DFT results

transition-state theory on RPBE with r2SCAN+rVV10's prefactor run on isolated Au(ads) on biaxially strained Cu(100) (ε = −3%, compressive) (remark: not checked against measurements; the prefactor is assumed, and may be tenfold off) finished: atomic exchange rate per path, adatom with surface atom, at 25 °C = 0.00018 s⁻¹, atomic exchange rate per path, adatom with surface atom, at 100 °C = 0.30 s⁻¹, atomic exchange rate per path, adatom with surface atom, at 250 °C = 1400 s⁻¹, atomic exchange rate per path, adatom with surface atom, at 400 °C = 150000 s⁻¹